Simulation summary

tetragonal PdFe [#141], +1% biaxial strain in (001), no Poisson relaxation by DFT-PBEsol (remark: without LO-TO splitting) => highest optical phonon frequency at Γ 221 cm-1
Ba2Nb2O7 [C2/m], +3% uniaxial strain along [010], other dimensions held by DFT (LDA) => calculated Eg (direct) 4.169 eV
n = 3 Ruddlesden–Popper Ti₃Sr₄O₁₀, +1% biaxial strain in (001), no Poisson relaxation by AM05 => E_strain 2.555 meV per atom, average in-plane stress (σxx + σyy)/2 (tensile > 0) 3.544 GPa
rhombohedral Ni₃C, under uniaxial strain of +1% in the [112̄0] direction by DFT-PBEsol (remark: without LO-TO splitting) => highest optical phonon frequency at Γ 705 cm-1